crystal & symmetry & case & method & maximum local spin moment [Bohr magnetons] \\
\hline
FeWO4Cl & Pmmn & spins parallel & LDA+U & 3.833 \\